Calculated properties

When a C atom (in C4H12N2Zr; bonded to 3 H and N; one of 4 alike) of the adsorbed product of the step O-H* + O-Zr(NMe2)3* → (O)2Zr(NMe2)2* + HNMe2 (earlier: Zr(NMe2)4 binds at O-H and loses NMe2 as HNMe2) on a-SiO2 (4.1 OH/nm²) (coverage 0.69 per nm²) is calculated with PBEsol ΔSCF on r²SCAN+rVV10 geometries (remark: its lab check passed, but had no case like this; one small patch, and a learned potential made the glass; the surface is metastable, as it has a lower form; the product may have lower forms), the BE(C 1s) relative to E_vac of the surface prior to adsorption (single-line experimental calibration) is 291.13 eV.